Simulation summary

AlTaO4 [I-4m2, No. 119], -2% (001) biaxial strain | PET-MAD-S 1.6 (machine-learned potential) | energy relative to the unstrained cell: 11.33 meV/atom | mean in-plane stress, positive in tension: -7.983 GPa